Calculated properties

As₄Cu₃K₂O₁₂ (space group C2/m) was studied in r2SCAN, where its bulk over shear modulus equals 1.86, its longitudinal sound speed equals 4.43 km/s, its transverse sound speed equals 2.48 km/s, its mean sound speed equals 2.76 km/s, its Debye temperature equals 341 K and its minimum lattice thermal conductivity equals 0.90 W/(m K).
Within r2SCAN, Zr6ON (space group R32) is found to have an elastic constant (C11) of 222 GPa, an elastic constant (C12) of 108 GPa, an elastic constant (C13) of 91.4 GPa, an elastic constant (C33) of 229 GPa, an elastic constant (C44) of 76.2 GPa and an elastic constant (C14) of -11.5 GPa.